formula; symmetry; functional; remark; result
gamma-sodium ferrite; -; r²SCAN+U shifted to the HSE06 gap; -; "direct optical absorption onset E_onset at 1 μm⁻¹ 4.65 eV; computed absorption edge offset above E_g 0.11 eV; direct optical absorption onset E_onset at 10 μm⁻¹ 4.74 eV; α_dir(589 nm) 0.00 per μm; ideal solar cell efficiency η (thickness L = 0.5 μm, direct absorption) 0.0 %"
C₈H₂₂MnSi₂; #2; r²SCAN+rVV10; -; occupied H 1s band center relative to the valence band maximum -4.99 eV
magnesium molybdate; #63; DFT (r2SCAN); -; "conduction-band density-of-states effective mass 12 m_e; N_c at 300 K 1e+21 cm⁻³; energy separation to the next conduction band 0.00 eV; effective mass of a hole (m*_h) 1.5 m_e; hole DOS mass m_dh 1.7 m_e; effective DOS N_v (T = 300 K) 5.7e+19 cm⁻³"
CaV(BO₃)₂; #2; r²SCAN+U; -; electron effective mass 4.30 m_e
Heusler Ru2MnSi; Fm-3m; DFT (r2SCAN); -; "mean Bader basin volume V_Bader of Ru 15.5 Å³; mean Bader basin volume V_Bader of Mn 9.1 Å³; mean Bader basin volume V_Bader of Si 10.8 Å³"
GaSn₃; #63; DFT (r2SCAN); -; "average partial charge on gallium by Bader partitioning -0.08 e; average partial charge on tin by Bader partitioning 0.03 e"
Cs₂Cu₂US₄; #12; r²SCAN+rVV10; -; "conduction-band density-of-states effective mass 5.3 m_e; N_c at 300 K 3e+20 cm⁻³; energy difference from the first conduction band to the next with the same spin 0.15 eV; effective mass of a hole (m*_h) 1.9 m_e; hole DOS mass m_dh 4.9 m_e; effective DOS N_v (T = 300 K) 2.7e+20 cm⁻³"
V₃SiB₄; #47; DFT (r2SCAN); -; "unscreened plasma frequency 3.28 eV; Fermi velocity v_F (rms) 2.96 ×10⁵ m/s; bulk resistivity × electron mean free path 14.9 ×10⁻¹⁶ Ω m²; ω_p,min 2.43 eV; largest intraband plasma frequency 4.04 eV; resistivity–mean free path product along the best axis 10.2 ×10⁻¹⁶ Ω m²"
YSeCl; Pmmn; r²SCAN+rVV10; -; mean atomic volume 28.5 Å³ per atom
Bi₃In₄S₁₀; #2; DFT (r2SCAN); -; r²SCAN bandgap excluding SOC 1.28 eV
Y₁₁Sn₁₀; #139; DFT (r2SCAN); -; "4d-projected electron count per Y site in the occupied bands 2.0; occupied Y 4d band centre relative to E_F -2.07 eV; 5s-projected electron count per Sn site in the occupied bands 1.4; occupied Sn 5s band centre relative to E_F -7.60 eV; 5p-projected electron count per Sn site in the occupied bands 3.0; occupied Sn 5p band centre relative to E_F -2.36 eV"
WNi₁₅Al₄; #123; DFT (r2SCAN); -; D(E_F) 0.43 per eV per atom
Ti₃Cr₂Ge₃; #193; DFT (r2SCAN); -; "NN Cr–Cr separation 2.54 Å; distance between the nearest titanium and germanium atoms 2.56 Å"
LaEuPd₄Si₄; #123; DFT (r2SCAN); -; "unscreened plasma frequency 3.73 eV; Fermi velocity v_F (rms) 3.91 ×10⁵ m/s; bulk resistivity × electron mean free path 15.5 ×10⁻¹⁶ Ω m²; ω_p,min 3.68 eV; largest intraband plasma frequency 3.82 eV; resistivity–mean free path product along the best axis 14.0 ×10⁻¹⁶ Ω m²"
V₂MnRu₅; #139; DFT (r2SCAN); -; "mean Bader basin volume V_Bader of V 9.4 Å³; mean Bader basin volume V_Bader of Mn 10.8 Å³; mean Bader basin volume V_Bader of Ru 15.6 Å³"
Ba₂AgGa₂; #12; DFT (r2SCAN); metallic, and in good metals electrons carry most of the heat; "B/G ratio 2.13; longitudinal elastic wave velocity (v_l) 2.85 km/s; transverse sound velocity 1.53 km/s; average elastic wave velocity v_m 1.71 km/s; Debye temperature T_D 161 K; amorphous limit of the lattice thermal conductivity 0.33 W/mK"